{"compound": "Si", "system": "substitutional cobalt (Co_{Si}), charge -1, spin 1, about Cs symmetry, nucleus: Si with 1 Co at 2.31 Å and 3 Si at 2.33 to 2.38 Å, 2.31 Å from the atom with the most spin, mean of 2 alike", "method": "HSE06", "remark": "the isotropic part lacks core polarization", "weakest principal silicon-29 hyperfine coupling [MHz]": 12.2, "middle principal silicon-29 HFC value by magnitude [MHz]": 13.3, "silicon-29 hyperfine interaction along the principal axis of strongest coupling [MHz]": 18.8}